Computed values

| crystal | space group | theory | result |
|---|---|---|---|
| triclinic Mg(OH)2·H2O | P1, No. 1 | r²SCAN+D3 | formation energy per atom -1.51 eV per atom |
| rhombohedral Cr2AgSe3Br | R-3m, No. 166 | PBE | cell volume per atom 22.9 Å^3/atom |